hexagonal Ag₃Cu intermetallic [P6̄m2], (112̄0) surface, thickness t = 4.2 Å | DFT (LDA) (remark: doubtful) | WF: 4.78 eV
tetragonal SrAuZn₃ intermetallic [I4mm], (1 0 0) surface, thickness t = 6.4 Å | HISS (remark: doubtful: it includes the strain energy of another functional's geometry) | surface formation energy: 0.80 J/m2
orthorhombic SrSc₂TiO₆ (strontium scandium titanium oxide) [Pmn2₁] | hybrid DFT (HSE06) | calculated width of the largest electronic gap close to E_F: 4.931 eV | calculated gap between the highest occupied and lowest unoccupied levels: 4.931 eV
Zr₄NbC₄ (zirconium niobium carbide), film, in (001) orientation,, thickness t ≈ 9 Å (ordered-cell indices) | DFT (r2SCAN) | N(E) within ~0.2 eV of E_F: 0.428 states/eV per atom
CdHg2STe2 [C2], neutral Cd-on-S antisite, 24-atom cell, from the pure elements | MACE-MPA-0+D3(BJ) (machine-learned potential) | ΔE_f: 0.95 eV
rhombohedral AgSn₂Sb (silver tin antimonide) [R3̄m], Sn-site Bi, substituted fraction x = 1/14 | BEEF-vdW | N(E) within ~0.4 eV of E_F: 0.455 states/eV per atom
triclinic Ge₁₁Si [P1], neutral Ge vacancy (site 2 of 6), 36-site supercell | DFT (PBEsol) (remark: doubtful) | total magnetic moment per cell: 0.231 μB | largest local magnetic moment (spin contribution): 0.018 μB
SrCaPd2Ag2 [Imm2] | AM05 | N(E) within ~0.4 eV of E_F: 0.339 states/eV per atom